Formula & Space group & Functional & E_f [eV per atom] \\
\hline
BaSrBiBr & R-3m & PET-MAD-S 1.6 (machine-learned potential) & -1.74 \\
cubic inverse perovskite Sr₃GeO & - & BEEF-vdW & -1.45 \\
Au₂In & Fd3̄m & HSE06 & -0.06 \\
Cs₂RbKS₂ & P4̄m2 & r²SCAN & -1.22 \\